HfZrSn2S4Se4 (space group C2/m) by DFT (PBE) (remark: doubtful: it includes the strain energy of another functional's geometry) => E_mix (ref. HfSnS2Se2 and ZrSnS2Se2, both P2/m) 0.313 meV atom⁻¹